Computed values

When a W-for-Sb substitution in Sb2Se2Te (R-3m, #166) (1-in-14 replacement) is calculated with r2SCAN+rVV10, the unit-cell parameter a is 4.103 angstrom, the cell parameter along the c axis is 29.52 angstrom, the average distance from the impurity site to the 6 nearest atoms is 2.713 angstrom and the change in average atomic volume is -1.512 %. When a Rh-for-Ni substitution in Ba3NiO4 (R-3c, #167) (1-in-4 replacement) is calculated with r2SCAN meta-GGA, the unit-cell parameter a is 7.858 angstrom, the cell parameter along the c axis is 16.67 angstrom, the average distance from the impurity site to the 3 nearest atoms is 1.926 angstrom and the change in average atomic volume is 0.759 %. When Si substituting for C in Hf2Ti2CN3 (P4/mmm) (1 in 4) is calculated with r2SCAN meta-GGA, the unit-cell parameter a is 4.450 angstrom, the cell parameter along the c axis is 4.507 angstrom, the average distance from the impurity site to the 6 nearest atoms is 2.378 angstrom and the change in average atomic volume is 3.364 %. When Cd substituting for Ta in TaAs (I41md) (5.56% Cd) is calculated with r2SCAN meta-GGA, the unit-cell parameter a is 3.459 angstrom, the cell parameter along the c axis is 11.75 angstrom, the average distance from the impurity site to the 6 nearest atoms is 2.713 angstrom and the change in average atomic volume is 1.287 %. We ran r2SCAN+D3(BJ) on a K-for-Rb substitution in RbNbOBr4 (C2, #5) (1-in-4 replacement) and found that its unit-cell parameter a is 13.19 angstrom, its lattice constant b is 4.041 angstrom, its cell parameter along the c axis is 7.772 angstrom, its average distance from the impurity site to the 8 nearest atoms is 3.390 angstrom and its change in average atomic volume is -0.962 %. We ran r2SCAN meta-GGA on LaPdSi (P6_3/mmc, #194) and found that its unit-cell parameter a is 4.239 angstrom, its cell parameter along the c axis is 8.698 angstrom, its crystallographic density D_x is 6.708 g cm⁻³, its mean distance to the closest neighbouring atom is 2.723 angstrom and its shortest nearest-neighbor distance is 2.447 angstrom. We ran r2SCAN+D3(BJ) on a Si-for-B substitution in CaB2N4H16 (C2/m, #12) (1-in-6 replacement) and found that its unit-cell parameter a is 10.12 angstrom, its lattice constant b is 8.543 angstrom, its cell parameter along the c axis is 4.574 angstrom, its average distance from the impurity site to the 4 nearest atoms is 1.530 angstrom and its change in average atomic volume is 4.103 %. We ran r2SCAN meta-GGA on an In-for-Pd substitution in Ba3Sr2Pd (Immm, #71) (dopant: In, 16.7%) and found that its unit-cell parameter a is 4.535 angstrom, its lattice constant b is 6.421 angstrom, its cell parameter along the c axis is 22.58 angstrom, its average distance from the impurity site to the 6 nearest atoms is 3.393 angstrom and its change in average atomic volume is 2.513 %. We ran r2SCAN meta-GGA on a Sb-for-Te substitution (site 2 of 3) in a sheet of Hf2TaS3Te3 (1-in-9 replacement) and found that its unit-cell parameter a is 3.694 angstrom, its lattice constant b is 19.26 angstrom, its z_max − z_min of the atomic positions is 3.858 angstrom, its average distance from the impurity site to the 3 nearest atoms is 2.838 angstrom and its change in the in-plane area per atom is -0.068 %. When Fe2Co3Ni2 (C2/m, #12) is calculated with r2SCAN meta-GGA, the unit-cell parameter a is 7.788 angstrom, the lattice constant b is 3.611 angstrom, the cell parameter along the c axis is 5.565 angstrom, the crystallographic density D_x is 8.733 g cm⁻³, the mean distance to the closest neighbouring atom is 2.422 angstrom and the β angle of the conventional unit cell is 99.48 °. When Y2Ir4RhB4 (Fmmm) is calculated with r2SCAN meta-GGA, the unit-cell parameter a is 5.484 angstrom, the lattice constant b is 9.685 angstrom and the cell parameter along the c axis is 11.35 angstrom. When a P-for-S substitution in Y3InS (Cmcm, #63) (1-in-6 replacement) is calculated with r2SCAN meta-GGA, the unit-cell parameter a is 3.965 angstrom, the lattice constant b is 12.98 angstrom, the cell parameter along the c axis is 10.34 angstrom, the average distance from the impurity site to the 6 nearest atoms is 2.712 angstrom and the change in average atomic volume is 0.568 %. We ran r2SCAN meta-GGA on Y4AuGaO (P2_1/m, #11) and found that its unit-cell parameter a is 6.601 angstrom, its lattice constant b is 6.591 angstrom and its cell parameter along the c axis is 8.041 angstrom. We ran r2SCAN meta-GGA on a Sn-for-Te substitution in moncheite (PtTe2) (1-in-18 replacement) and found that its unit-cell parameter a is 4.052 angstrom, its cell parameter along the c axis is 5.396 angstrom, its average distance from the impurity site to the 3 nearest atoms is 2.747 angstrom and its change in average atomic volume is -2.200 %. We ran r2SCAN meta-GGA on a Mg-for-Mn substitution in Mn3Al9Si (P6_3/mmc, #194) (1-in-6 replacement) and found that its unit-cell parameter a is 7.546 angstrom, its cell parameter along the c axis is 7.712 angstrom, its average distance from the impurity site to the 12 nearest atoms is 2.682 angstrom and its change in average atomic volume is 2.736 %. When a Mg-for-In substitution in InGaZnO4 (R3m, #160) (1-in-4 replacement) is calculated with r2SCAN meta-GGA, the unit-cell parameter a is 3.282 angstrom, the cell parameter along the c axis is 25.76 angstrom, the average distance from the impurity site to the 6 nearest atoms is 2.145 angstrom and the change in average atomic volume is -1.734 %.